Calculated properties

DFT-r2SCAN predicts that a (110) slab of tetragonal niobium-germanium [P42/n] has a γ_surf of 1.89 J/m^2.
DFT-r2SCAN predicts that a (011) slab of orthorhombic lithium cyanide [Pnma] has a VBM depth below vacuum of 7.55 eV.
DFT-HSE06 gives Sr3OTe2 [C2/c] a calculated energy band gap of 3.30 eV.
DFT-r2SCAN gives monoclinic barium trimolybdate [P21/c] a volume of 13.9 Å3/atom.
DFT-r2SCAN predicts that orthorhombic FeMn2Ge3 [P212121] has a net magnetization of 1.22 Bohr magnetons per atom.
DFT-r2SCAN predicts that a (631) slab of tetragonal MnNb8 [I4/mmm] has a work function of 3.80 eV.
DFT-HSE06 gives cubic GaTl2LiF6 [Fm-3m] a calculated energy band gap of 5.36 eV.
DFT-r2SCAN predicts that the (101) surface of Li2PtIn8 [P4/mmm] has a γ_surf of 0.56 J/m^2.